DFT results

At the r²SCAN level, Sc3CO2 [Immm, no. 71] shows a ρ of 4.28 g cm⁻³, a formation energy ΔE_cp relative to the most competing phases of -47 meV/atom, a cohesive energy E_c of 6.79 eV/atom and an electronic DOS g(E_F) of 0.22 per eV per atom. According to r2SCAN+rVV10, Sn2Ba6O [P2_1/c, no. 14] has a ρ of 5.11 g cm⁻³, a formation energy ΔE_cp relative to the most competing phases of 75 meV/atom, a cohesive energy E_c of 3.69 eV/atom and an electronic DOS g(E_F) of 0.25 per eV per atom. At the r²SCAN level, Sn8Be16RuGe7As32 [P-4, no. 81] shows a ρ of 5.08 g cm⁻³, a formation energy ΔE_cp relative to the most competing phases of 40 meV/atom and a cohesive energy E_c of 3.53 eV/atom. At the r²SCAN level, RhFeSb4 [P-1, no. 2] shows a ρ of 8.24 g cm⁻³, a formation energy ΔE_cp relative to the most competing phases of 90 meV/atom, a cohesive energy E_c of 3.59 eV/atom and an electronic DOS g(E_F) of 0.45 per eV per atom. According to r²SCAN, La2SbH3 [P-3m1, no. 164] has a ρ of 6.01 g cm⁻³, a formation energy ΔE_cp relative to the most competing phases of 20 meV/atom and a cohesive energy E_c of 3.85 eV/atom. According to r²SCAN, V2NaO4 [C2/c, no. 15] has a ρ of 3.79 g cm⁻³, a formation energy ΔE_cp relative to the most competing phases of 46 meV/atom and a cohesive energy E_c of 5.63 eV/atom. At the r²SCAN level, GaBaH5 [Pmn2_1, no. 31] shows a ρ of 3.59 g cm⁻³, a formation energy ΔE_cp relative to the most competing phases of -4 meV/atom and a cohesive energy E_c of 2.70 eV/atom. At the r²SCAN level, YCu2Sb2 [Cmcm] shows a ρ of 7.42 g cm⁻³, a formation energy ΔE_cp relative to the most competing phases of 35 meV/atom, a cohesive energy E_c of 3.93 eV/atom and an electronic DOS g(E_F) of 0.23 per eV per atom. According to r2SCAN+rVV10, Lu2Sn2O7 [Fd-3m] has a ρ of 8.57 g cm⁻³, a formation energy ΔE_cp relative to the most competing phases of -25 meV/atom and a cohesive energy E_c of 6.15 eV/atom. According to r²SCAN, Cd2SrAs2 [P-3m1, no. 164] has a ρ of 5.94 g cm⁻³, a formation energy ΔE_cp relative to the most competing phases of -92 meV/atom and a cohesive energy E_c of 2.72 eV/atom. At the r2SCAN+rVV10 level, zinc-blende InP [F-43m] shows a ρ of 4.75 g cm⁻³, a formation energy ΔE_cp relative to the most competing phases of -250 meV/atom and a cohesive energy E_c of 3.45 eV/atom. As measured, it has a density of 4.79 g/cm³ (300 K) and a cohesive energy of 159 kcal/mol (zincblende). According to r²SCAN, SrO2 [I4/mmm] has a ρ of 4.76 g cm⁻³ and a cohesive energy E_c of 4.58 eV/atom. When SrO2 (I4/mmm) is measured, the density is 4.71 g/cm³ (tetragonal, X-ray density). At the r²SCAN level, Sc4N [Pm-3m, no. 221] (spin-unpolarized) shows a ρ of 3.38 g cm⁻³, a cohesive energy E_c of 4.84 eV/atom and an electronic DOS g(E_F) of 1.718 per eV per atom. According to r²SCAN, InBa [Pm-3m, no. 221] (spin-unpolarized) has a ρ of 5.40 g cm⁻³ and an electronic DOS g(E_F) of 0.721 per eV per atom. At the r²SCAN level, Zr4HfN4 [I4/m, no. 87] shows a ρ of 8.30 g cm⁻³, a formation energy ΔE_cp relative to the most competing phases of 29 meV/atom, a cohesive energy E_c of 7.11 eV/atom and an electronic DOS g(E_F) of 0.45 per eV per atom. At the r²SCAN level, ReTi2B2 [P4/mbm, no. 127] shows a ρ of 9.07 g cm⁻³, a formation energy ΔE_cp relative to the most competing phases of -46 meV/atom, a cohesive energy E_c of 6.72 eV/atom and an electronic DOS g(E_F) of 0.21 per eV per atom. According to r²SCAN, NiTa3 [P4_2/n, no. 86] has a ρ of 15.31 g cm⁻³, a cohesive energy E_c of 7.20 eV/atom and an electronic DOS g(E_F) of 1.038 per eV per atom. At the r²SCAN level, Zn9Pd2La [I4_1/amd, no. 141] shows a ρ of 8.12 g cm⁻³, a formation energy ΔE_cp relative to the most competing phases of -11 meV/atom, a cohesive energy E_c of 2.54 eV/atom and an electronic DOS g(E_F) of 0.46 per eV per atom. According to r²SCAN, YIrGe2 [Immm] has a ρ of 9.34 g cm⁻³, a formation energy ΔE_cp relative to the most competing phases of -29 meV/atom, a cohesive energy E_c of 5.63 eV/atom and an electronic DOS g(E_F) of 0.29 per eV per atom. According to r²SCAN, Ti4GeN2 [P6_3/mmc, no. 194] has a ρ of 5.49 g cm⁻³, a formation energy ΔE_cp relative to the most competing phases of 134 meV/atom, a cohesive energy E_c of 5.93 eV/atom and an electronic DOS g(E_F) of 0.50 per eV per atom. According to r²SCAN, Ni5YSi3 [Pnma, no. 62] has a ρ of 6.73 g cm⁻³, a formation energy ΔE_cp relative to the most competing phases of -17 meV/atom, a cohesive energy E_c of 5.31 eV/atom and an electronic DOS g(E_F) of 0.44 per eV per atom. At the BEEF-vdW level, Co3Zr7 [P6_3mc, no. 186] shows a ρ of 6.96 g cm⁻³, a formation energy ΔE_cp relative to the most competing phases of -4 meV/atom and an electronic DOS g(E_F) of 1.02 per eV per atom. At the r²SCAN level, CeBa6O8 [Fm-3m, no. 225] shows a ρ of 5.58 g cm⁻³, a formation energy ΔE_cp relative to the most competing phases of 21 meV/atom and a cohesive energy E_c of 5.56 eV/atom. According to r2SCAN+rVV10, HgAg2GeSeS3 [Cm, no. 8] has a ρ of 5.90 g cm⁻³, a formation energy ΔE_cp relative to the most competing phases of 22 meV/atom and a cohesive energy E_c of 3.15 eV/atom.